## Pd3In (#194), (0001) surface plane, 15.9 Å slab
HSE06 hybrid DFT results
theoretical band gap: 0.00 eV